r²SCAN gives LaIrSi3 (space group I4mm) an elastic shear modulus of 73 GPa and a Young's modulus E of 184 GPa. r2SCAN+U predicts that MoSi₂O₆ (space group C2/c, No. 15) has a ΔH_f of -2.7 eV per atom. r²SCAN gives the (112̄) Ba₃Ca₂Si₂N₆ surface (space group C2/c, No. 15) a surface energy σ of 0.9 J m-2. DFT (r2SCAN) predicts that V₂Si₂O₇ (space group P1̄, No. 2) (start: r²SCAN) has a band gap of the r2SCAN starting point for G0W0 of 1.03 eV. r2SCAN+rVV10 predicts that the (101) barium trisulfide surface (space group P4̄2₁m, No. 113) has a surface energy σ of 0.5 J m-2. r²SCAN predicts that the (201) Ba₁₁Cd₈Bi₁₄ surface (space group C2/m, No. 12) has a surface energy σ of 0.5 J m-2. r2SCAN+U, at 0 K, by one route predicts that rhombohedral BiFeO3 (space group R3c) has a spontaneous polarisation of 103.8 μC/cm². When it is measured, the spontaneous polarisation is 100 μC/cm². strained cells' levels (r2SCAN, without spin-orbit coupling) gives Ga₂GeTe (space group I4̄2d, No. 122) a deformation potential Ξ of the conduction band of 7.8 eV. PBEsol, with HSE06's band energies predicts that Cu₂InAlS₄ (space group I4̄, No. 82) has an acoustic-phonon contribution to the hole resistivity, to the nearest 5% of 15 %, a τ_m (holes) of 23 fs, a hole mobility parallel to the c axis of a uniaxial crystal of 31 cm2/V·s, a hole mobility μ_h along the most favorable axis, calculated with full matrix elements of 31 cm2/V·s, a magnitude of the thermoelectric power α for hole doping of 10¹⁸ cm⁻³ within that model of 600 uV/K and a hole density-of-states effective mass (HSE06 bands) of 2.31 m0. AMSET without the carriers' screening of phonons (r2SCAN's bands fitted to HSE06's, with spin-orbit coupling) predicts that Ba₅OS₄ (space group I4, No. 79) has an AMSET-calculated electron mobility μ_e at 900 K of 3 cm2/V·s, a peak n-type thermoelectric power factor S²σ at 900 K from AMSET of 5.0 μW/(cm K²), an AMSET-predicted Seebeck coefficient α at 900 K for 10¹⁹ cm⁻³ electron doping of -449 uV/K, a ZT at optimal n-type doping (T = 900 K, assumed κ_L) of 0.32, an AMSET-calculated n-type mobility at 900 K along the axis with the second-highest mobility of 3 cm2/V·s and a polar optical phonon scattering rate of electrons in the pure crystal at 900 K of 903.4 per ps. HSE06 gives SrTi(BO₃)₂ (space group R3̄, No. 148) a calculated E_g^dir of 4.98 eV and a calculated energy gap including spin-orbit interaction of 4.86 eV. r²SCAN predicts that Pt2CuAl (space group P4/mmm) has a transport spin polarization (negative if minority spins dominate) of 0.00 %, a smallest unscreened plasma frequency for any polarisation direction of 3.79 eV, a maximum directional plasma frequency ω_p,max of 5.18 eV, a resistivity–mean free path product of 20.5 10⁻¹⁶ Ω m², a minimum ρλ over the transport axes of 15.5 10⁻¹⁶ Ω m² and a resistivity scaling figure of merit ρ_0 × λ (worst axis) of 24.5 10⁻¹⁶ Ω m². HSE06 gives GaAl₂P₃ (space group Imm2, No. 44) a calculated electronic band gap of 2.3 eV. Boltzmann equation in PET-MAD, on a structure that the potential relaxed and DFT didn't gives cadmium thiogallate (space group I4̄, No. 82) (temperature: 300) an average lattice thermal conductivity at 300 K from the Boltzmann transport equation with a machine-learned potential of 7.31 W/m-K, a BTE-calculated κ_latt in the direction of easiest heat flow at 300 K (ML interatomic potential) of 7.37 W/m-K, a lattice contribution to the thermal conductivity at 300 K, minimized over direction (Boltzmann equation, ML interatomic potential) of 7.28 W/m-K, a ratio of largest to smallest principal lattice thermal conductivity at 300 K from the phonon Boltzmann equation with a machine-learnt potential of 1.01, a Tr(κ_L)/3 of the isotope-pure crystal at 300 K from the phonon Boltzmann equation with an ML interatomic potential of 7.52 W/m-K and an avg. phonon linewidth/frequency (300 K, BTE, ML potential) of 1.10 %. Boltzmann equation in r2SCAN+rVV10 gives MgCd2Te3 (space group Cc) a κ_L anisotropy (max/min) at 300 K from the r²SCAN phonon BTE of 1.13, a lowest directional κ_L at 300 K (r2SCAN, phonon BTE) of 3.28 W/m-K, an average relative linewidth ⟨Γ/ω⟩ at 300 K from the r2SCAN phonon Boltzmann equation of 1.76 % and an average lattice thermal conductivity at 300 K from the Boltzmann transport equation with r2SCAN of 3.48 W/m-K. r²SCAN predicts that Zr₁₀Pb₃Sn₃ (space group P6̄2m, No. 189) has a density of 8.46 g cm⁻³, a cohesion energy of 5.20 eV per atom and a Fermi-level density of states of 0.51 per eV per atom.